TiMoGe2 [P-6m2] was studied in DFT (r2SCAN) (remark: doubtful: it includes the strain energy of another functional's geometry), where its heat of formation equals -0.21 eV per atom. L12 Pt3Cd was studied in DFT (LDA) (remark: doubtful: it includes the strain energy of another functional's geometry), where its heat of formation equals -0.15 eV per atom. monoclinic InGaScAlO6 [Cm, monoclinic] was studied in DFT (LDA), where its heat of formation equals -2.64 eV per atom. SbNbSe4 [P2/m] was studied in optB88-vdW (remark: doubtful: it includes the strain energy of another functional's geometry), where its heat of formation equals -0.51 eV per atom. trigonal SnSi4C3Ge2 [P3m1, trigonal] was studied in PET-OMAD-S (machine-learned potential), where its heat of formation equals 0.34 eV per atom. Within DFT (LDA), ScSnGeSbS5 [P3m1] (remark: doubtful: it includes the strain energy of another functional's geometry) is found to have a heat of formation of -0.79 eV per atom. Ca4Sb2Se [P-6m2] was studied in DFT-PBE (remark: doubtful: it includes the strain energy of another functional's geometry), where its heat of formation equals -1.17 eV per atom. Within PBE+D3(BJ), monoclinic Li2AgBr3 [C2/m, monoclinic] (remark: doubtful: it includes the strain energy of another functional's geometry) is found to have a heat of formation of -1.30 eV per atom. tetragonal Hf2ZrTiO8 [I-4, tetragonal] was studied in DFT-PBE, where its heat of formation equals -3.39 eV per atom. cubic ZrB12 [Fm-3m, cubic] was studied in DFT-PBE (remark: doubtful: it includes the strain energy of another functional's geometry), where its heat of formation equals -0.22 eV per atom. orthorhombic HfZrTiGeO8 [P222, orthorhombic] was studied in DFT (r2SCAN), where its heat of formation equals -3.22 eV per atom. Within PBE+D3(BJ), monoclinic ZrSnS2Se2 [Pm, monoclinic] is found to have a heat of formation of -0.92 eV per atom. Within DFT-PBEsol, trigonal Sn2SeS3 [P-3m1, trigonal] (remark: doubtful: it includes the strain energy of another functional's geometry) is found to have a heat of formation of -0.43 eV per atom. Within DFT (LDA), Pt2CoNiGa3Al3 [Pm] is found to have a heat of formation of -0.66 eV per atom. Within DFT (LDA), monoclinic SiGe5N8 [Pm, monoclinic] (remark: doubtful: it includes the strain energy of another functional's geometry) is found to have a heat of formation of -0.60 eV per atom. orthorhombic Mn2Fe3 [Fmmm, orthorhombic] was studied in PET-OMat-S (machine-learned potential), where its heat of formation equals 0.06 eV per atom.